Computed values

1. InGaZnO₄ in the amorphous phase, 24 Ga atoms, defect-free, quenched sample 4: HSE06 on r2SCAN geometries (remark: such values missed their lab check; a learned potential made the glass) mean absolute C_Q(⁷¹Ga) (all sites) 16.7 MHz, mean abs(C_Q) of ⁷¹Ga (17 sites, Ga–O CN = 4) 18.3 MHz, mean abs(C_Q) of ⁷¹Ga (5 sites, Ga–O CN = 5) 13.7 MHz